When an Y_Hf center in monoclinic HfO2 in P2_1/c (charge +1, spin 1, about C1 symmetry, nucleus: Hf with 7 O at 2.04 to 2.18 Å, 3.82 Å from the atom with the most spin) is calculated with HSE06 (remark: a lower, rearranged state exists; the isotropic part lacks core polarization), the isotropic component of the ¹⁷⁷Hf hyperfine tensor is -12.4 MHz and the ¹⁷⁷Hf dipolar HFC A_dip (A∥ = A_iso + 2A_dip) is 0.41 MHz.